Simulation summary

Si: silicon with 2 B and 1 N added, and 2 Si removed, in charge state −1, structure de00b1 was studied in PBEsol, where its energy referenced to the starting point equals -0.45 eV.

HfO2: monoclinic HfO2 with 1 Si added, and 1 Hf and 2 O removed, in charge state +2, structure e65bf1 was studied in PBEsol, where its energy referenced to the starting point equals -0.74 eV.